First-principles data

crystal  case  theory  remark  conduction band edge spin splitting (minority minus majority) [eV]
hexagonal SiC (4H, P6₃mc) with 1.3×10²¹ Bi atoms/cm³ occupying 2.78% of the C positions  periodic array of neutral dopants, site beside 4 Si (hexagonal), at the undoped r2SCAN lattice, site symmetry 3m, no spin-orbit coupling  HSE06 on r2SCAN geometries  not checked against measurements; another form is close in energy, and other methods may prefer it; unreliable, as the coarse k-mesh may polarize the carriers falsely; dopant states pin the Fermi level, so the carrier count is an estimate  0.084